Computed values

At the optB88-vdW level, hexagonal MoTiN<sub>2</sub> (space group P-6m2) shows a volume per atom of 10 Å³/atom.